Computed values

PBEsol predicts that BaCa3S4 (space group Cmmm) has a θ$_{D}$ from the mean sound velocity of 373.7 K.
LDA predicts that CuAu-type IrNb has a θ$_{D}$ from the mean sound velocity of 370.9 K.